crystal & space group & case & theory & shortest bond length of Y at the dislocation core [angstrom] & q_Löwdin(Y) at the dislocation core [e] & lowest-energy site to core center distance [angstrom] & ΔV/V (Voronoi) of its most favorable site in the clean core [%] \\
\hline
tantalum & Im-3m & Y_Ta at a ⟨100⟩-type edge dislocation, Burgers vector ⟨100⟩, line along ⟨011⟩, glide plane (011), one defect per 9.3 Å of line & DFT (PBEsol) & 2.73 & -0.08 & 1.5 & 23.6 \\